Q: What does r2SCAN+rVV10 give for Ti substituting for Mg (site 1 of 3) in modified spinel Mg₂SiO₄ (1 out of 8)?
A: The total spin moment per cell is 2 μ_B and the largest on-site spin moment is 1.382 μ_B.

Q: What does WC give for Ag₄Pt₅ (space group I4/mmm, #139)?
A: The density of states within about 0.4 eV of the Fermi energy is 0.788 states/eV per atom.

Task: estimate the DFT (PBEsol) result for Fe substituting for Ir in IrLaCa₂Sr (space group P2/m, #10) (1 out of 6).
Answer: density of states within about 0.4 eV of the Fermi energy 0.838 states/eV per atom, spin polarisation near the Fermi level -8.71 % and largest on-site spin moment 1.500 μ_B

Task: estimate the vdW-DF2 result for a neutral Se vacancy defect in MnCd₄Se₄Te (space group I4̄, #82) (30 atoms/cell).
Answer: total spin moment per cell 15 μ_B and largest on-site spin moment 4.227 μ_B

Task: estimate the r2SCAN meta-GGA result for the (010) surface of In₆Mg₅Sr (space group Cmmm, #65) (14.2 Å thick layer).
Answer: γ_surf 0.7 J/m2

Q: What does PET-OMAD-S (machine-learned potential) give for the (001) surface of MoTa₃ (space group Imma, #74) (9.2 Å thick layer)?
A: The γ_surf is 2.6 J/m2.

Task: estimate the DFT (PBEsol) result for InY₂P (space group R3̄m, #166).
Answer: volume per atom 25 Å^3/atom

Task: estimate the r2SCAN meta-GGA result for a neutral In vacancy defect in In₃AgRh₂Y₃ (space group P31m, #157) (27 atoms/cell).
Answer: density of states within about 0.4 eV of the Fermi energy 0.572 states/eV per atom

Q: What does HSE06 hybrid DFT give for In₂V₃TiC₂ (space group P3m1, #156)?
A: The density of states within about 0.4 eV of the Fermi energy is 0.412 states/eV per atom.

Q: What does HSE06+D3(BJ) give for Pb substituting for In (site 2 of 3) in InTe (space group C2/m, #12) (1 out of 18) (remark: doubtful)?
A: The substitution energy is 1.0 eV.

Q: What does optB86b-vdW give for GaMg (space group Cmcm, #63) (remark: doubtful: it includes the strain energy of another functional's geometry)?
A: The formation energy is -0.2 eV/atom.
In the lab, GaMg (I41/a) shows a formation enthalpy of -26 kJ/mol (referred to solid Mg and solid Ga).

Task: estimate the HSE06 hybrid DFT result for the (112̄0) surface of Sn₂NiAuPd (space group P3m1, #156) (6.5 Å thick layer) (remark: doubtful).
Answer: density of states within about 0.2 eV of the Fermi energy 0.309 states/eV per atom

Q: What does DFT-LDA give for the (112̄0) surface of BiGaCsH (space group P3m1, #156) (13.6 Å thick layer)?
A: The EA is 2.8 eV.

Task: estimate the r2SCAN meta-GGA result for Ru₂Mo₅MnC₄N₄ (space group Cm, #8) (middle one of the dopant pairs).
Answer: density of states within about 0.4 eV of the Fermi energy 0.490 states/eV per atom

Q: What does r2SCAN+SOC give for a neutral Ti vacancy defect in PtTiTe₄ (space group P3̄m1, #164) (24-atom simulation cell, with respect to the elemental phases) (remark: doubtful: it includes the strain energy of another functional's geometry)?
A: The formation energy is 3.2 eV.

Task: estimate the r2SCAN meta-GGA result for Pt substituting for Ni (site 1 of 4) in Ni₄Ti₄Ge₃Si₅ (space group Pm, #6) (1 out of 8).
Answer: substitution energy -0.6 eV

Task: estimate the HSE06 hybrid DFT result for CuNb₆AsP (space group P6̄, #174).
Answer: computed band gap 0.0 eV

Task: estimate the HISS result for the (112̄0) surface of Al₃Cu₂Ta₃ (space group P3m1, #156) (8.7 Å thick layer).
Answer: computed band gap 0.0 eV

Q: What does DFT-LDA give for the (110) surface of NaCl-type NpSe (10.1 Å thick layer) (remark: doubtful: it includes the strain energy of another functional's geometry)?
A: The γ_surf is 1.5 J/m2.

Task: estimate the HSE12 result for Sb substituting for As in Pd₂AsTe (space group P2₁/c, #14) (1 out of 8).
Answer: density of states within about 0.4 eV of the Fermi energy 0.340 states/eV per atom

Q: What does r2SCAN+rVV10 give for a sheet of HgBr2 (space group P-3m1) (4 layers)?
A: The E_vac − E_VBM is 7.3 eV.

Q: What does PBEsol+DMFT give for Cu₁₂PtCo (space group R3̄, #148) (remark: not the ground state)?
A: The max. long-lived d moment (PM state) is 1.181 μ_B, the largest instantaneous d-electron local moment is 1.661 μ_B and the quasiparticle mass enhancement factor m*/m_b is 2.330.

Task: estimate the HSE06 hybrid DFT result for the (112̄0) surface of CrKO₂ (space group P6₃/mmc, #194) (6.1 Å thick layer) (remark: not the ground state).
Answer: mean nearest-neighbour (NN) spacing 2.063 angstrom, slab thickness between the outermost nuclei 5.985 angstrom and shortest nearest-neighbor distance 1.857 angstrom

Task: estimate the HSE06 hybrid DFT result for a neutral Mg-on-Ag antisite defect in ZnAg₂Y₃Mg₃ (space group P31m, #157) (27-atom simulation cell, with respect to the elemental phases) (remark: doubtful: it includes the strain energy of another functional's geometry).
Answer: formation energy 0.9 eV

Task: estimate the HSE06 hybrid DFT result for the (010) surface of Sn₅MgTe₆ (space group C2/m, #12) (13.2 Å thick layer) (remark: doubtful: it includes the strain energy of another functional's geometry).
Answer: γ_surf 0.2 J/m2

Q: What does r2SCAN meta-GGA give for a neutral Sr vacancy defect in NiSrGe₃ (space group I4mm, #107) (25 atoms/cell)?
A: The density of states within about 0.4 eV of the Fermi energy is 0.363 states/eV per atom.

Q: What does HSE06 hybrid DFT give for the (001) surface of Sn2GeSi (space group P21/m) (14.0 Å film, hydrogen-capped)?
A: The E_vac − E_VBM is 4.8 eV.

Q: What does r2SCAN meta-GGA give for Al₅CoIr₄ (space group P4/mmm, #123)?
A: The net magnetization is 0.1 Bohr magnetons per atom.

Q: What does optB88-vdW give for BiLa₂O₂ (space group I4/mmm, #139)?
A: The density of states within about 0.4 eV of the Fermi energy is 0.180 states/eV per atom.

Task: estimate the HSE06 hybrid DFT result for ordered Ta₀.₂Nb₀.₈Mn (space group P4/mmm, #123).
Answer: computed band gap 0.0 eV

Task: estimate the DFT (PBEsol) result for NiCo₂Rh (space group P4mm, #99).
Answer: longitudinal sound speed in the polycrystalline material 6.279 km/s, transverse sound velocity v_t of the polycrystalline aggregate 3.451 km/s and Debye temperature derived from elastic moduli 509.9 K

Q: What does r2SCAN meta-GGA give for the (100) surface of IrRuLaB₂ (space group I4̄m2, #119) (5.9 Å thick layer) (remark: doubtful)?
A: The density of states within about 0.2 eV of the Fermi energy is 0.558 states/eV per atom.